Computed values

- clean GaAs(001)-c(4×4)β surface, neutral Be atom on Ga's site, 1.28 nm² cell: rev-vdW-DF2//r2SCAN+rVV10 (remark: r2SCAN+rVV10 missed its lab check) segregation energy from the ninth atomic layer to the third atomic layer (negative if favourable) -0.05 eV, segregation energy from the ninth atomic layer to the fifth atomic layer (negative if favourable) 0.11 eV, segregation energy from the ninth atomic layer to the seventh atomic layer (negative if favourable) 0.05 eV
- clean GaAs(001)-c(4×4)β surface, neutral In atom on Ga's site, 1.28 nm² cell: RPBE//r2SCAN+rVV10 (remark: r2SCAN+rVV10 missed its lab check) segregation energy from the ninth atomic layer to the third atomic layer (negative if favourable) -0.22 eV, segregation energy from the ninth atomic layer to the fifth atomic layer (negative if favourable) -0.03 eV, segregation energy from the ninth atomic layer to the seventh atomic layer (negative if favourable) -0.03 eV